First-principles data

Task: estimate the DFT (r2SCAN) result for a Ga atom (neighbours O at 1.86, 1.86 and 1.87 Å; H at 1.59 Å; nearest metal In at 3.06 Å; 1.59 Å from the defect) at an O vacancy holding one H (charge -1; as H on metal; the missing O was bonded to 1 In, 1 Ga and 1 Zn; nearest metals Ga at 1.6 Å, In at 2.2 Å, Zn at 2.9 Å, In at 3.3 Å and In at 3.5 Å) in amorphous multicomponent oxide with In, Ga and Zn cations in a mole ratio of 5:1:6 (remark: not checked against measurements; a learned potential made the glass; it may ionize in a larger cell; metals trap two of the electrons, and in HSE06 such forms are almost never as stable as charge +1; without the cell's charged background, about 0.2 eV higher per unit of positive charge; with the core hole its sign may differ).
Answer: initial-state Ga 1s binding-energy shift (relative to its element's mean in the defect-free film) 0.24 eV and initial-state Ga 1s binding-energy shift (relative to the same atom without the defect) 0.43 eV

Q: What does DFT-PBEsol give for the indium impurity atom on the (110) facet of cubic Mo (Im$\bar{3}$m) (on unreconstructed stepped (5 4 $\bar{1}$) with 11.5 Å terraces and step edges parallel to [1$\bar{1}$1], one In every 8.1 Å along the step direction) (remark: not checked against measurements)?
A: The binding energy to the step (from its best terrace site to its best step site, positive if it gathers at steps) is 0.13 eV, the change in the step energy per length (on moving the In from the terrace to the step) is -16 meV/Å, the log10 of the ratio of its best step site's occupancy to its best terrace site's (dilute Boltzmann estimate at 25 °C) is 2.1, the log10 of the ratio of its best step site's occupancy to its best terrace site's (dilute Boltzmann estimate at 200 °C) is 1.3 and the log10 of the ratio of its best step site's occupancy to its best terrace site's (dilute Boltzmann estimate at 400 °C) is 0.9.

Q: What does rev-vdW-DF2 give for NiCp2 adsorbed on bare RuAl(110) (1.00 intact molecules per nm²) (remark: partly dissociated, with a bond stretched by over 18%)?
A: The shortest bond from adsorbate Ni to surface Ru is 2.49 Å.

Task: estimate the DFT (r2SCAN) result for the (110) surface of PbTe (Fm-3m) (16.2 Å slab, relaxed in the 1×1 cell, cut between atomic planes 2.31 Å apart, with Pb and Te outermost on both sides, on one of the slab's two faces, for the Pb atom 2.07 Å below the outermost atom).
Answer: outward displacement from the bulk site 0.30 Å, lateral displacement from the bulk site 0.07 Å, Bader charge 0.74 e and shortest Pb-Te distance 3.103 Å

Task: estimate the HSE06-D3(BJ)//r2SCAN+rVV10 result for the reaction Hf* + 4 F* + H2(g) → Hf vacancy + HfHF3(g) + HF(g) at a top Hf atom (originally bonded to 6 F) on amorphous HfF4 (1.39 nm² cell) (remark: r2SCAN+rVV10 missed its lab check on which materials etch; one site of one small amorphous model).
Answer: overall reaction energy per atom removed 4.68 eV

Q: What does r2SCAN ΔSCF give for an Al substitutional on Zn in monoclinic InGaZnO$_{4}$ (P2/m) (Ga and Zn ordered in rows, charge +1, atom: O with 2 Ga at 1.91 Å, 1 Zn at 2.02 Å and 1 Al at 2.24 Å, 2.2 Å from the defect) (remark: such values missed their lab check)?
A: The core-level O 1s binding-energy shift (relative to the same site in the perfect crystal) is 0.80 eV, the core-level O 1s binding-energy shift (relative to the mean over O's sites in the perfect crystal) is 1.06 eV, the initial-state part of the O 1s shift (relative to the same site in the perfect crystal) is 0.77 eV and the final-state (screening) part of the O 1s shift (relative to the same site in the perfect crystal) is 0.03 eV.

Q: What does hybrid DFT (HSE06) give for V_O defect in the interface region of a-Al$_{2}$O$_{3}$ on a-InGa$_{3}$Zn$_{2}$O$_{8}$ (2.6 Å deep in a-InGa$_{3}$Zn$_{2}$O$_{8}$, measured from interface 1) (remark: one site in one model; a metastable level; the glass itself may hold the carrier; this method missed its lab check)?
A: The transition level above valence band of amorphous InGa3Zn2O8 (+1/0) is 2.07 eV.

Task: estimate the r2SCAN+rVV10 result for the band of the Hf-O stretch of OH bonded to Hf (the 3rd highest in wavenumber of 3 such; 2 modes per cell) at the reacting site before the step Hf-O-H* + SiCl4 → Hf-O-SiCl3* + HCl (earlier: HfCl4 binds at O-H and loses Cl as HCl, then H2O replaces the grafted group's Cl with OH, releasing HCl (three times)) on alpha-cristobalite SiO$_{2}$ (101) surface carrying 4.9 × 10¹⁴ single silanols/cm² (1.6 nm² per periodic cell) (remark: not checked against measurements).
Answer: infrared intensity (per cell, field normal to the surface) 14 km/mol

Task: estimate the r2SCAN+rVV10 result for the etch step (*N)SiF3 + HCl(g) → *NH + SiClF3(g) (HCl breaking the last Si-N back bond; once the site has reacted with 2 HF) on amorphous Si$_{3}$N$_{4}$ with F and NH surface densities of 4.3 and 4.3 nm⁻², respectively (Si center with bond distances of 1.57, 1.57 and 1.58 Å to F and 1.68 Å to N before reaction, 1.68 Å bond cleaved, 1.16 nm² simulation cell) (remark: this method missed its lab check on barriers; its edge-sharing tetrahedra may be unusually reactive; one patch of a glass that a learned potential made; one site of one small amorphous model; the reference surface relaxed to a lower form; the surface is metastable, as it has a lower form).
Answer: activation barrier (from the adsorbed state) 0.95 eV, transition-state energy (relative to the separated reactants) 0.60 eV and reverse barrier (from the adsorbed products) 0.82 eV

Q: What does RPBE//r2SCAN+rVV10 give for the removal of one surface atom as CoH(g) on initially bare CoSi2(111), ending in a Si-Co-Si trilayer, after adsorbing 16.4 H per nm² (1.10 nm² slab cell) (remark: not checked against measurements; an upper bound)?
A: The removal energy (at the easiest site found, with any ligands taken from the surface) is 4.72 eV.

Q: What does r2SCAN+rVV10 give for an unsupported 6-cation-layer Hf$_{0.5}$Zr$_{0.5}$O$_{2}$ (001) slab cleaved from the monoclinic P21/c phase (Hf and Zr alternating plane by plane, 1 surface O swapped for 2 F apiece on each side of a cell of area 27 Å²) (remark: not checked against measurements)?
A: The surface stress along the cell's 5.11 Å edge (positive if tensile) is 1.21 N/m, the surface stress perpendicular to the cell's 5.11 Å edge (positive if tensile) is 0.48 N/m and the magnitude of the shear surface stress along the cell's 5.11 Å edge is 1.17 N/m.

Q: What does transition-state theory on rev-vdW-DF2//r2SCAN+rVV10 give for bis(tert-butylimido)bis(dimethylamido)molybdenum adsorbed on amorphous Al2O3 with 7.2 OH per nm² (2.22 nm² cell, gas at 10 Pa) (remark: not checked against measurements; includes a surface proton's move; one patch of a glass that a learned potential made; the slab has a lower form)?
A: The log10 of the equilibrium fractional coverage by the intact molecule, ignoring reactions (250 °C) is -8.4.

Task: estimate the ωB97M-V/SMD//B3LYP-D4 result for the aqueous oxidation of the Si-H bond of SiH(GeH3)2-H (a cluster model of SiGe) by peracetic acid (3 further explicit waters, etchant at 1 mol/L, one-step oxidation) (remark: this method missed its lab check).
Answer: electronic energy of the reactant complex relative to the separated reactants -30.1 kJ/mol and electronic energy of the product complex relative to the separated reactants -453.1 kJ/mol

Task: estimate the DFT-PBEsol result for interstitial W diffusion in Si-I (path: the lowest for long-range travel, charge +1) (remark: a change of spin could lower the barrier; the same calculation in r2SCAN missed its lab check).
Answer: lowest principal value of the saddle's elastic dipole less the ground state's orientation average (positive if it expands the crystal) 4.7 eV, middle principal value of the saddle's elastic dipole less the ground state's orientation average (positive if it expands the crystal) 4.7 eV and highest principal value of the saddle's elastic dipole less the ground state's orientation average (positive if it expands the crystal) 12.2 eV

Q: What does ωB97M-V//ωB97X-D3(BJ) give for gaseous Si(O)HBr (name: bromohydridooxosilicon)?
A: The root-mean-square radius of the extra electron's orbital in the relaxed anion is 1.9 Å.

Q: What does r2SCAN with HSE06 band edges give for a Sn substitutional on Si in 4H-SiC (substitution at the 2b Wyckoff site, 4-fold coordinated by carbon, mean distance 1.89 Å, chemical potentials set to those of the pure elements) (remark: not checked against measurements)?
A: The formation energy with Fermi level in mid gap is 3.03 eV and the most stable charge with Fermi level in mid gap is 0.00 e.

Q: What does DFT (LDA) give for wurtzite GaN alloyed with La at 16.7% of the cation sites ((0001) film, equibiaxial strain +3%, one SQS realization (Ga$_{40}$La$_{8}$N$_{48}$), single polarization domain) (remark: not checked against measurements)?
A: The piezoelectric constant e33 is 1.39 C/m², the piezoelectric constant e31 is -0.35 C/m², the piezoelectric constant e15 is -0.30 C/m² and the piezoelectric constant e31,f of a clamped film is -0.84 C/m².

Q: What does PBE0-D3(BJ)/SMD//B3LYP-D4 give for Si–C bond cleavage in the SiC or SiCO cluster model Si(OH)$_{3}$-CH$_{2}$SiH$_{3}$ by OH⁻ in aqueous solution (extra explicit waters: 3, etchant: 1 M, mechanism: associative) (remark: this method missed its lab check)?
A: The Gibbs energy barrier at 25 °C (largest rise from the reactants or any minimum reached first) is 103.2 kJ/mol and the log10 of the Eyring rate per bond in s⁻¹ (25 °C, 1 mol/L of etchant) is -5.3.

Task: estimate the RPBE//r2SCAN+rVV10 result for the reaction O(surface) + F2(g) → 2 F(surface) + 1/2 O2(g) on fluorinated wurtzite ZnO(0001) (5.6 bridging F/nm²) after substitution of 2.8 O/nm² by 2 F each (1.08 nm² slab cell) (remark: not checked against measurements; a rebuilt layer, which a real surface needn't reach; the polar slab has an unscreened field).
Answer: mean reaction energy (from zero up to this coverage) -4.33 eV

Q: What does rev-vdW-DF2 with spin-orbit coupling give for 6L-MoS$_{2}$ in the AbA–BcB–CaC–AbA–BcB–CaC stacking configuration (stacking written from the bottom layer up, anion sites capitalized) (remark: not checked against measurements)?
A: The valence band maximum relative to the vacuum above (at Γ) is -5.618 eV, the share of the valence band maximum on layer 1 from the bottom is 0.00 %, the share of the valence band maximum on layer 2 from the bottom is 1 %, the share of the valence band maximum on layer 3 from the bottom is 7 %, the share of the valence band maximum on layer 4 from the bottom is 28 % and the share of the valence band maximum on layer 5 from the bottom is 46 %.

Q: What does DFT (r2SCAN) give for an In atom (bonded to 6 O; 3.92 Å from the defect) at interstitial H (charge +1; as a hydroxyl; nearest metals Zn at 2.2 Å, Zn at 2.3 Å, In at 2.7 Å, In at 2.7 Å and In at 2.8 Å) in amorphous multicomponent oxide with In, Ga and Zn cations in a mole ratio of 4:1:1 (remark: such values missed their lab check, which had only other elements; a learned potential made the glass; includes a lasting rearrangement of the glass; the sign means little, as η is near 1)?
A: The quadrupole coupling C_Q of ¹¹⁵In is 168 MHz and the field-gradient asymmetry η is 0.97.

Q: What does DFT (r2SCAN) give for an O atom (bonded to 2 In, 1 Ga and 1 Zn at 1.99 to 2.29 Å) in amorphous multicomponent oxide with In, Ga and Zn cations in a mole ratio of 2:1:2 (defect-free, melt-quenched sample 1) (remark: such values missed their lab check; a learned potential made the glass)?
A: The quadrupole coupling C_Q of ¹⁷O is 1.66 MHz and the field-gradient asymmetry η is 0.54.

Q: What does DFT-PBEsol give for the F interstitial in hexagonal La$_{2}$O$_{3}$ (ground-state configuration along the migration path) (remark: not checked against measurements)?
A: The lowest principal value of the elastic dipole (positive if it expands the crystal) (charge -1, Fermi level at the valence band top) is 1.8 eV, the middle principal value of the elastic dipole (positive if it expands the crystal) (charge -1, Fermi level at the valence band top) is 5.9 eV and the highest principal value of the elastic dipole (positive if it expands the crystal) (charge -1, Fermi level at the valence band top) is 5.9 eV.

Q: What does DFT (r2SCAN) give for a Mn substitutional on Mg in cubic MgO (Fm$\bar{3}$m) (ground-state configuration in each charge state) (remark: not checked against measurements)?
A: The transition level above valence band (+1/0) is 2.23 eV, the pressure coefficient of the transition level's height above the valence band (+1/0) is 17 meV/GPa and the pressure coefficient of the transition level's depth below the conduction band (+1/0) is 44 meV/GPa.